Calculated properties

Task: estimate the LAK result for HfTiN (Cmmm) (1 + 1 superlattice) (remark: doubtful: it includes the strain energy of another functional's geometry).
Answer: E_f -1.3 eV/atom